DFT results

Calculations on a (11-20) slab of AuInBi (P6<sub>3</sub>mc, #186) (thickness t = 6.7 Å) with PBEsol yield an average nearest-neighbor distance ⟨d<sub>NN</sub>⟩ of 2.804 Å, a vertical distance between the film's topmost and bottommost nuclei of 5.201 Å and a separation of the closest pair of atoms of 2.757 Å.
With HSE06, we obtain for the V<sub>Ta</sub><sup>×</sup> defect in Ta<sub>2</sub>MoRh<sub>9</sub> (P4/mmm, #123) (pure-element reservoirs, 48-atom supercell) (remark: doubtful: it includes the strain energy of another functional's geometry) a defect formation enthalpy ΔH<sub>f</sub> of 4.63 eV.
Calculations on Sc<sub>4</sub>Mo<sub>4</sub>B<sub>3</sub>C<sub>3</sub> (P-1, #2) with r2SCAN yield a cell volume per atom of 13.6 Å3/atom.
With r2SCAN, we obtain for a (110) slab of Hf<sub>5</sub>Ru<sub>4</sub>In (P4/mmm, #123) (thickness t = 9.0 Å) a work function Φ of 4.35 eV.
Calculations on the (010) surface of BaTa2O6 (C2/m) (7.8 Å film) with LDA yield an E<sub>vac</sub> − E<sub>CBM</sub> of 2.62 eV.
Calculations on Bi substituting for Sb in CsSnSb (P3m1) (1 in 9) with r2SCAN+D3(BJ) (remark: doubtful: it includes the strain energy of another functional's geometry) yield a ΔE<sub>sub</sub> of 0.21 eV.
With PET-OMat-S (machine-learned potential), we obtain for HfZrCoNi (Amm2, #38) a bulk modulus B of 147 GPa.
With SOGGA, we obtain for a nanosheet of Ta<sub>2</sub>Te<sub>2</sub>Se (C2/m, #12) (thickness of 2 layers) a DOS within ~0.2 eV of E<sub>F</sub> of 0.412 states/eV per atom.